Calculated properties

When Ti3HfC4 in Cmmm is calculated with DFT (LDA), the D(E) averaged from about 0.2 eV below to about 0.2 eV above E_F is 0.154 states/eV per atom.